RbKGeF6 (space group P312) | GGA-PBEsol | Hill-averaged shear modulus GH: 8.11 GPa | polycrystalline Young's modulus (Hill): 21.36 GPa | second-order elastic constant C11: 43.52 GPa | second-order elastic constant C12: 28.07 GPa | second-order elastic constant C13: 10.85 GPa
bismuth oxyfluoride (BiOF) (space group R-3m), lattice fixed to that of HoOF | SevenNet-0 (machine-learned potential) | Hill-averaged shear modulus GH: 34.64 GPa | polycrystalline Young's modulus (Hill): 99.23 GPa | second-order elastic constant C11: 291.9 GPa | second-order elastic constant C12: 233.3 GPa | second-order elastic constant C13: 213.9 GPa | second-order elastic constant C33: 297.4 GPa
ordered In0.25Ga0.75As0.75Sb0.25 (space group P3m1) | PET-MAD-S 1.6 (machine-learned potential) | Hill-averaged shear modulus GH: 32.86 GPa | polycrystalline Young's modulus (Hill): 82.78 GPa | second-order elastic constant C11: 103.4 GPa | second-order elastic constant C12: 39.44 GPa | second-order elastic constant C13: 25.72 GPa | second-order elastic constant C33: 128.8 GPa
SrB2S4 (space group R-3) | GGA-PBEsol | Hill-averaged shear modulus GH: 10.40 GPa | polycrystalline Young's modulus (Hill): 27.75 GPa | second-order elastic constant C11: 77.64 GPa | second-order elastic constant C12: 37.80 GPa | second-order elastic constant C13: 11.68 GPa
perovskite-type Mn4C | r²SCAN (remark: doubtful) | Hill-averaged shear modulus GH: 39.89 GPa | polycrystalline Young's modulus (Hill): 106.5 GPa | second-order elastic constant C11: 131.8 GPa | second-order elastic constant C12: 95.12 GPa | second-order elastic constant C44: 66.63 GPa | νH: 0.335
Mg2Au2Ga intermetallic (space group Fdd2) | PET-MAD-S 1.6 (machine-learned potential) | Hill-averaged shear modulus GH: 21.53 GPa | polycrystalline Young's modulus (Hill): 58.46 GPa | relative energy E_rel (reference: Immm structure): 21.44 meV atom⁻¹ | νH: 0.358 | vL (polycrystal): 3.256 km s⁻¹ | transverse acoustic velocity vT in polycrystalline form: 1.533 km s⁻¹
Mg2SiGeP2As2 (space group P1), P1 order with 58% unlike pairs | PET-OMat-S+D3(BJ) (machine-learned potential) | Hill-averaged shear modulus GH: 27.03 GPa | polycrystalline Young's modulus (Hill): 71.18 GPa | highest Γ-point phonon frequency of the simulation cell: 462.4 cm^-1 | total energy with respect to the C2 configuration with 67% unlike-atom pairs: -0.197 meV atom⁻¹ | νH: 0.317 | vL (polycrystal): 5.487 km s⁻¹
Ag2Tl (space group Cmcm) | PET-OMAD-S (machine-learned potential) | Hill-averaged shear modulus GH: 15.23 GPa | polycrystalline Young's modulus (Hill): 42.56 GPa | νH: 0.397 | vL (polycrystal): 2.740 km s⁻¹ | transverse acoustic velocity vT in polycrystalline form: 1.131 km s⁻¹ | θD from elastic constants: 141.5 K
RbNaPo (space group P4/nmm) | PET-MAD-S 1.6 (machine-learned potential) | Hill-averaged shear modulus GH: 7.92 GPa | polycrystalline Young's modulus (Hill): 20.13 GPa | second-order elastic constant C11: 29.12 GPa | second-order elastic constant C12: 4.55 GPa | second-order elastic constant C13: 11.55 GPa | second-order elastic constant C33: 19.07 GPa
ordered Sc0.25Al0.75N (space group R3m) | GGA-PBEsol | Hill-averaged shear modulus GH: 59.86 GPa | polycrystalline Young's modulus (Hill): 161.8 GPa | second-order elastic constant C11: 324.8 GPa | second-order elastic constant C12: 120.5 GPa | second-order elastic constant C13: 89.18 GPa
MgCdBeZnS4 (space group I-4) | PET-OMAD-S (machine-learned potential) | Hill-averaged shear modulus GH: 27.55 GPa | polycrystalline Young's modulus (Hill): 73.03 GPa | second-order elastic constant C11: 90.18 GPa | second-order elastic constant C12: 57.07 GPa | second-order elastic constant C13: 58.06 GPa | second-order elastic constant C33: 102.1 GPa
ZrZnPbAl intermetallic (space group Pmmm) | PET-OMat-S (machine-learned potential) | Hill-averaged shear modulus GH: 29.72 GPa | polycrystalline Young's modulus (Hill): 79.06 GPa | νH: 0.330 | vL (polycrystal): 3.806 km s⁻¹ | transverse acoustic velocity vT in polycrystalline form: 1.916 km s⁻¹ | θD from elastic constants: 235.5 K